First-principles data

Crystal & Space group & Case & Method & Remark & Result \\
\hline
Ba2C2I & C2/c & - & optB86b-vdW & - & density of states within about 0.2 eV of the Fermi level 0.464 states/eV per atom \\
Al5Ru3Ti & Imm2, no. 44 & pressurized to 7.5 GPa & PET-OMat-S (machine-learned potential) & - & volume 16 Å³ per atom \\
ZnHgMg2S4 & R3m, no. 160 & R3m site ordering, fraction of unlike pairs = 10% & r2SCAN & - & volume 23 Å³ per atom \\
Pt2TaS4Te2 & C2/m, no. 12 & (001) plane strained biaxially by +4.5%, remaining dimensions unchanged & r2SCAN & - & mean distance to the nearest neighbour 2.509 Å; shortest distance from S to its first shell of neighbours 2.412 Å; longest distance from S to its first shell of neighbours 2.488 Å \\
Cr2IrSbO8 & Cmmm, no. 65 & [001] axis strained uniaxially by +0.75% & HSE06 & doubtful & magnetic moment 0.3 μB per atom \\
Ru4OsCrTa6 & Immm, no. 71 & pressurized to 1.5 GPa & PBEsol & - & volume 15 Å³ per atom \\
GaRu3Ge2 & P6/mmm, no. 191 & - & HSE06 & - & computed band gap 0.0 eV \\
ZnNaCs2F6 & Fm-3m, no. 225 & (111) plane strained biaxially by +1%, remaining dimensions unchanged & r2SCAN & - & mean distance to the nearest neighbour 2.239 Å; shortest distance from F to its first shell of neighbours 1.971 Å; longest distance from F to its first shell of neighbours 1.971 Å \\
ReVTi2S8 & Imm2, no. 44 & - & rVV10 & without LO-TO splitting & highest zone-center phonon 423 cm⁻¹ \\
InCuCoSb & P2/m, no. 10 & [010] axis strained uniaxially by -0.8% & PBEsol & - & volume 17 Å³ per atom \\
Cu3Ni4 & I4/mmm, no. 139 & - & PBEsol & - & bulk modulus 201 GPa \\
PdRbCsH4 & I-4m2, no. 119 & - & HSE06 & - & volume 24 Å³ per atom \\